First-principles data

SnZr3Ba4O12 (space group P4/mmm, No. 123) by PBE -> me* 0.58 m_0
LiNaI6O16 (space group P-4, No. 81), +0.8% biaxial strain in the (100) plane by r²SCAN+D3(BJ)-ATM (remark: doubtful) -> me* 1.22 m_0
ordered Cd0.8Zn0.2Te (space group Imm2, No. 44), -4.5% biaxial strain in the (001) plane by optB88-vdW -> me* 0.05 m_0
ordered CdS0.8Se0.2 (space group R3m, No. 160), -0.8% biaxial strain in the (10-10) plane by PBE+D3 -> me* 0.11 m_0
ScLiAg2Cl6 (space group Fm-3m, No. 225), at 6 GPa by PBE -> me* 0.33 m_0
scheelite-type lutetium vanadate by PBE+U -> me* 2.43 m_0
ZnLiCsF4 (space group P4/mmm, No. 123), at 2 GPa by PBE+D3 -> me* 0.53 m_0
Sn2HfSiO8 (space group Cmmm, No. 65) by revTPSS -> me* 0.28 m_0
Pb2TiSnO6 (space group Amm2) by PW91 -> me* 0.37 m_0
YGaN2 (space group Cm, No. 8) by LDA -> me* 0.25 m_0
AlGaLi2O4 (space group Pc, No. 7) by PBE+D4 -> me* 0.45 m_0
fluorite CdF2 (space group Fm-3m), at 8 GPa by r2SCAN -> me* 0.40 m_0 [experiment: CdF2 (Fm-3m) at ambient pressure: electron mass = 0.4 m_e]
In5YN6 (space group P2/m, No. 10) by LAK -> me* 0.12 m_0
indium(II) selenide, 2D form by MS2 -> me* 0.20 m_0
W2ZnMgO8 (space group P2, No. 3), +2% biaxial strain in the (001) plane by r2SCAN -> me* 1.60 m_0
ordered In0.5Ga1.5O3 (space group Cm, No. 8) by PBEsol -> me* 0.21 m_0
Ni3Pd3Rb4S8 (space group C2, No. 5) by r2SCAN -> me* 1.05 m_0
Hf2IrAgSn2 (space group R3m), +1.6% uniaxial strain along [1-100] by PBE (remark: doubtful) -> me* 0.42 m_0
Zn3Sb2S2Cl8 (space group C2/m, No. 12) by PBE+D3(BJ) -> me* 0.75 m_0
TaBiCa2O6 (space group I4/m, No. 87) by r2SCAN -> me* 0.66 m_0
SnCdHgSe3 (space group P3m1) by PBEsol (remark: doubtful: the gap is so narrow that the bands may be inverted) -> me* 0.15 m_0
Li8Se3O (space group Pm-3m, No. 221), on the lattice of Li8S3O by r2SCAN -> me* 0.44 m_0
CaAl2HfO6 (space group P4/mmm), on the lattice of SrAl2HfO6 by r2SCAN -> me* 0.61 m_0
Zr2SiGe3N8 (space group Cm, No. 8) by PBEsol -> me* 0.17 m_0